Simulation summary

Formula	Case	Theory	Remark	¹⁷⁷Hf isotropic hyperfine parameter a_iso [MHz]	¹⁷⁷Hf dipolar HFC A_dip (A∥ = A_iso + 2A_dip) [MHz]
monoclinic HfO2	Sn_Hf-Ti_Hf complex, charge -1, spin 1/2, about C1 symmetry, nucleus: Hf with 7 O at 2.05 to 2.25 Å, 3.38 Å from the atom with the most spin	PBEsol on HSE06 geometries	hardly checked against measurements for such a metal; the isotropic part lacks core polarization	10.6	-0.34